Simulation summary

compound, system, theory, remark, result
Ni₀.₆₃Zr₀.₃₇ amorphous alloy, -, r2SCAN meta-GGA, a learned potential made the glass; not converged, thermopower at 300 K -0.9 μV/K
a-Ge₀.₃₆Te₀.₄₂Se₀.₂₂, -, r2SCAN+rVV10, a learned potential made the glass, density 5.08 g/cm³
a-Sn₀.₇₃Zr₀.₂₇O₂, -, r2SCAN+rVV10, a learned potential made the glass, mean Born charge (O) -2.18 e; mean Born charge (Sn) 4.15 e; mean Born charge (Zr) 4.94 e
"amorphous Ti–Si–La–Nb–O (16.7 at.% Ti, 8 at.% Si, 4.3 at.% La, 4.3 at.% Nb and 66.7 at.% O)", -, r2SCAN+rVV10, a learned potential made the glass; this method failed its lab check; its conductivities tend to be low, Allen-Feldman thermal conductivity (100 K) 0.421 W/(m K); Allen-Feldman thermal conductivity (150 K) 0.594 W/(m K); Allen-Feldman thermal conductivity (200 K) 0.720 W/(m K); Allen-Feldman thermal conductivity (250 K) 0.812 W/(m K); Allen-Feldman thermal conductivity (400 K) 0.969 W/(m K); Allen-Feldman thermal conductivity (500 K) 1.02 W/(m K)
amorphous Si69Y31 oxynitride with 20% N, -, r2SCAN+rVV10, a learned potential made the glass, electronic dielectric constant 3.13; static dielectric constant 9.15
a-Ge₀.₂₉As₀.₁₂Te₀.₅₉, -, r2SCAN meta-GGA, a learned potential made the glass, static dielectric constant 24.800
a-Al₀.₄Si₀.₃Mg₀.₂₃P₀.₀₇O₁.₆₀₅, -, r2SCAN+rVV10, a learned potential made the glass, Cahill-Pohl minimum thermal conductivity at 300 K 1.3 W/(m K); Cahill-Pohl minimum thermal conductivity at high temperature 1.6 W/(m K); longitudinal speed of sound 6.92 km/s; transverse speed of sound 3.81 km/s
a-Ge₀.₀₆P₀.₁₁Te₀.₈₃, -, r2SCAN with HSE06's shift, a learned potential made the glass, refractive index at 1550 nm 4.929
amorphous N52Si48 at 2.539 g/cm³, -, r2SCAN meta-GGA, a learned potential made the glass, static dielectric constant 8.860
a-Hf₀.₉₃Pb₀.₀₇O₁.₉₃, -, r2SCAN+rVV10, a learned potential made the glass, Cahill-Pohl minimum thermal conductivity at 300 K 0.89 W/(m K); Cahill-Pohl minimum thermal conductivity at high temperature 0.98 W/(m K); longitudinal speed of sound 4.66 km/s; transverse speed of sound 2.44 km/s
"a-SiBOxNy (Si:B = 52:48, O:N = 79:21)", -, r2SCAN+rVV10, a learned potential made the glass, longitudinal speed of sound 5.75 km/s; transverse speed of sound 3.30 km/s
"a-SiAlCaOxNy (Si:Al:Ca = 61:24:15, O:N = 84:16)", -, r2SCAN+rVV10, a learned potential made the glass, Cahill-Pohl minimum thermal conductivity at 300 K 1.2 W/(m K); Cahill-Pohl minimum thermal conductivity at high temperature 1.4 W/(m K); longitudinal speed of sound 6.55 km/s; transverse speed of sound 3.79 km/s
amorphous Hf67Si18Bi15 oxide, -, r2SCAN+rVV10, a learned potential made the glass, density 7.99 g/cm³
a-Ti₀.₆₃Al₀.₂La₀.₁₇O₁.₈₁₅, -, r2SCAN meta-GGA, a learned potential made the glass, static dielectric constant 24.589
a-Ge–Se (50 at.% Ge and 50 at.% Se), -, r2SCAN with HSE06's shift, "a learned potential made the glass; this method failed a lab check: Tauc gap, between like materials", theoretical Tauc gap 0.841 eV
a-Al₀.₄₂Si₀.₃₃Sr₀.₂₅O₁.₅₄, -, r2SCAN meta-GGA, a learned potential made the glass, static dielectric constant 8.154
amorphous Fe65P19B16, -, r2SCAN meta-GGA, a learned potential made the glass, harmonic heat capacity (500 K) 0.535 J/(g K); harmonic heat capacity (600 K) 0.545 J/(g K)
a-Si₀.₁₅Se₀.₈₅, -, r2SCAN meta-GGA, a learned potential made the glass, static dielectric constant 6.861
amorphous Si62Ca23B15 oxide, -, r2SCAN+rVV10, a learned potential made the glass, harmonic heat capacity (500 K) 0.963 J/(g K); harmonic heat capacity (600 K) 1.02 J/(g K)
a-Zr₀.₂₉Ti₀.₂₈Sr₀.₂₃Si₀.₂O₁.₇₇, -, r2SCAN+rVV10, a learned potential made the glass, electronic dielectric constant 3.79; static dielectric constant 15.6
a-B₀.₇₄N₀.₂₆ (density 3.061 g/cm³), -, r2SCAN+rVV10, a learned potential made the glass; the glass is under strong stress; this method failed its lab check; its conductivities tend to be low, Allen-Feldman thermal conductivity (100 K) 0.501 W/(m K); Allen-Feldman thermal conductivity (150 K) 0.983 W/(m K); Allen-Feldman thermal conductivity (200 K) 1.47 W/(m K); Allen-Feldman thermal conductivity (250 K) 1.89 W/(m K); Allen-Feldman thermal conductivity (400 K) 2.74 W/(m K); Allen-Feldman thermal conductivity (500 K) 3.06 W/(m K)
a-In₀.₁₂Si₀.₂Te₀.₆₈, -, r2SCAN+rVV10, a learned potential made the glass; this method failed its lab check; its conductivities tend to be low, Allen-Feldman thermal conductivity at 300 K 0.115 W/(m K); thermal diffusivity at 300 K 0.104 mm²/s
amorphous Si91Mg9 oxynitride with 60% N, -, r2SCAN+rVV10, a learned potential made the glass, mean Born charge (Mg) 2.12 e; mean Born charge (N) -2.25 e; mean Born charge (O) -1.92 e; mean Born charge (Si) 3.21 e
a-Ge₀.₂₇Se₀.₇₃, -, a learned potential, -, density 3.868 g/cm³; number density 30.149 atoms/nm³; mean coordination 2.543
amorphous Nb2O5, "H on O's site, mean over sites", HSE06 hybrid DFT, this method failed its lab check; a learned potential made the glass, transition level above valence band (+1/0) 3.88 eV; transition level below conduction band (+1/0) 0.43 eV; transition level above valence band (0/-1) 3.85 eV; transition level below conduction band (0/-1) 0.46 eV
"a-SiBOxNy (Si:B = 90:10, O:N = 10:90)", -, r2SCAN+rVV10, a learned potential made the glass, longitudinal speed of sound 9.74 km/s; transverse speed of sound 5.64 km/s
amorphous Bi58W18Nb12Ta12 oxide, -, r2SCAN+rVV10, a learned potential made the glass, mean Born charge (Bi) 4.31 e; mean Born charge (Nb) 5.68 e; mean Born charge (O) -2.44 e; mean Born charge (Ta) 6.02 e; mean Born charge (W) 5.45 e
a-Ge₀.₂₄Sb₀.₀₈Te₀.₆₈, -, r2SCAN+rVV10, a learned potential made the glass; its conductivities tend to be high, Cahill-Pohl minimum thermal conductivity at 300 K 0.24 W/(m K); Cahill-Pohl minimum thermal conductivity at high temperature 0.24 W/(m K); longitudinal speed of sound 2.22 km/s; transverse speed of sound 1.20 km/s
amorphous In64Sn36 oxide, -, r2SCAN+rVV10, a learned potential made the glass; this method failed its lab check; its conductivities tend to be low, Allen-Feldman thermal conductivity at 300 K 0.791 W/(m K); thermal diffusivity at 300 K 0.323 mm²/s
amorphous Zn74Al18Sn8 oxide, -, r2SCAN+rVV10, a learned potential made the glass, density 5.07 g/cm³
a-Ge₀.₁₆Sb₀.₂₁Se₀.₄S₀.₂₃, -, r2SCAN+rVV10, a learned potential made the glass; this method failed its lab check; its conductivities tend to be low, Allen-Feldman thermal conductivity (100 K) 0.135 W/(m K); Allen-Feldman thermal conductivity (150 K) 0.145 W/(m K); Allen-Feldman thermal conductivity (200 K) 0.150 W/(m K); Allen-Feldman thermal conductivity (250 K) 0.152 W/(m K); Allen-Feldman thermal conductivity (400 K) 0.155 W/(m K); Allen-Feldman thermal conductivity (500 K) 0.156 W/(m K)
a-Hf–O (33.3 at.% Hf and 66.7 at.% O), "Se_{Hf}, site-averaged", HSE06 hybrid DFT, this method missed its lab check; a learned potential made the glass; only 1 of 5 sites gave a value, vertical level above valence band (charge 0 to +1) -0.08 eV; vertical level below conduction band (charge 0 to +1) 5.63 eV